First-principles data

* Ga3In3Sb5P in Cm: optB88-vdW (remark: doubtful: it includes the strain energy of another functional's geometry) energy of mixing from InGaP2 and InGaSb2 in the Cm structure 33.58 meV/atom